First-principles data

Crystal; Case; Theory; Remark; Result
In-Ga-Zn oxide (amorphous, 4:2:3 metal atomic ratio); O atom (bonded to 3 In and 1 Zn at 2.12 to 2.26 Å), defect-free, melt-quenched sample 4; r2SCAN with semicore states; "such values missed their lab check; a learned potential made the glass"; oxygen-17 quadrupolar coupling C_Q -3.52 MHz
amorphous indium-zinc oxide (1:1 In:Zn); O atom (bonded to 2 In and 2 Zn at 2.01 to 2.31 Å), defect-free, melt-quenched sample 2; HSE06 on r2SCAN geometries; "such values missed their lab check; a learned potential made the glass"; oxygen-17 quadrupolar coupling C_Q 3.17 MHz
amorphous InGaZnO4 of low density (4.75 g/cm³); "O atom (bonded to 4 In; 3.17 Å from the defect) at interstitial H (charge +1; as a hydroxyl; nearest metals In at 2.7 Å, In at 2.8 Å, Zn at 2.9 Å, In at 3.2 Å and In at 3.6 Å)"; HSE06 on r2SCAN geometries; "such values missed their lab check; a learned potential made the glass; includes a lasting rearrangement of the glass"; oxygen-17 quadrupolar coupling C_Q 2.05 MHz
amorphous In-Ga-Zn oxide (In:Ga:Zn = 1:3:2); "O atom (bonded to 2 Ga and 1 Zn; 3.51 Å from the defect) at an O vacancy holding one H (charge +1; as H on metal; the missing O was bonded to 1 In, 1 Ga and 1 Zn; nearest metals Zn at 1.8 Å, In at 2.2 Å, Ga at 2.7 Å, Zn at 3.3 Å and Zn at 3.7 Å)"; HSE06 on r2SCAN geometries; "such values missed their lab check; a learned potential made the glass"; oxygen-17 quadrupolar coupling C_Q 5.29 MHz
In-Ga-Zn oxide (amorphous, 2:1:1 metal atomic ratio); "O atom (bonded to 3 In and 1 Zn; 3.36 Å from the defect) at an O vacancy (charge +2; the missing O was bonded to 3 In and 1 Zn; nearest metals In at 2.2 Å, In at 2.6 Å, Zn at 2.7 Å, In at 2.7 Å and In at 3.3 Å)"; HSE06 on r2SCAN geometries; "such values missed their lab check; a learned potential made the glass; includes a lasting rearrangement of the glass"; oxygen-17 quadrupolar coupling C_Q 2.91 MHz
amorphous Ga-Zn oxide (Ga:Zn = 1:5); "O atom (bonded to 1 Ga and 2 Zn; 3.64 Å from the defect) at an O vacancy holding one H (charge -1; as H on metal; the missing O was bonded to 2 Ga and 1 Zn; nearest metals Ga at 1.7 Å, Zn at 1.8 Å, Ga at 2.5 Å, Zn at 3.1 Å and Zn at 3.3 Å)"; LAK on r2SCAN geometries; "such values missed their lab check; a learned potential made the glass; metals trap two of the electrons, and in HSE06 such forms are almost never as stable as charge +1"; oxygen-17 quadrupolar coupling C_Q 4.21 MHz
amorphous indium-zinc oxide (1:2 In:Zn); O atom (bonded to 2 In and 2 Zn at 1.92 to 2.41 Å), defect-free, melt-quenched sample 2; HSE06 on r2SCAN geometries; "such values missed their lab check; a learned potential made the glass"; oxygen-17 quadrupolar coupling C_Q 3.54 MHz
amorphous In-Ga-Zn oxide (In:Ga:Zn = 3:1:1); "O atom (bonded to 3 In; 2.27 Å from the defect) at an O vacancy (charge +2; the missing O was bonded to 2 In, 1 Ga and 1 Zn; nearest metals Zn at 2.1 Å, In at 2.4 Å, Ga at 2.5 Å, In at 2.7 Å and Zn at 3.3 Å)"; LAK on r2SCAN geometries; "such values missed their lab check; a learned potential made the glass; includes a lasting rearrangement of the glass"; oxygen-17 quadrupolar coupling C_Q -4.11 MHz
In-Ga-Zn oxide (amorphous, 1:1:4 metal atomic ratio); "O atom (bonded to 1 In and 2 Zn; 2.93 Å from the defect) at an O vacancy holding two H (charge 0; as two H on metals; the missing O was bonded to 1 Ga and 2 Zn; nearest metals Zn at 1.8 Å, Zn at 1.9 Å, Ga at 2.4 Å, Zn at 3.3 Å and Ga at 3.3 Å)"; LAK on r2SCAN geometries; "such values missed their lab check; a learned potential made the glass"; oxygen-17 quadrupolar coupling C_Q 3.89 MHz
amorphous gallium-zinc oxide (1:1 Ga:Zn); "O atom (bonded to 2 Ga and 2 Zn; 2.71 Å from the defect) at an O vacancy holding one H (charge +1; as H on metal; the missing O was bonded to 2 Ga and 1 Zn; nearest metals Zn at 1.9 Å, Ga at 2.1 Å, Ga at 2.2 Å, Ga at 3.2 Å and Zn at 3.2 Å)"; HSE06 on r2SCAN geometries; "such values missed their lab check; a learned potential made the glass"; oxygen-17 quadrupolar coupling C_Q -2.50 MHz
Ga2O3 in the amorphous state; "O atom (bonded to 3 Ga; 1.58 Å from the defect) at interstitial H (charge -1; as a hydroxyl; nearest metals Ga at 2.6 Å, Ga at 2.6 Å, Ga at 2.8 Å, Ga at 2.8 Å and Ga at 2.9 Å)"; r2SCAN; "such values missed their lab check; a learned potential made the glass; metals trap two of the electrons, and in HSE06 such forms are almost never as stable as charge +1"; "oxygen-17 quadrupolar coupling C_Q 3.41 MHz; quadrupolar asymmetry parameter η_Q 0.83"
amorphous In-Ga-Zn oxide (In:Ga:Zn = 3:1:2); "O atom (bonded to 2 In, 1 Ga and 1 Zn; 2.66 Å from the defect) at interstitial H (charge +1; as a hydroxyl; nearest metals Ga at 2.4 Å, In at 2.6 Å, In at 2.6 Å, Zn at 2.7 Å and In at 2.8 Å)"; LAK on r2SCAN geometries; "such values missed their lab check; a learned potential made the glass"; oxygen-17 quadrupolar coupling C_Q -2.12 MHz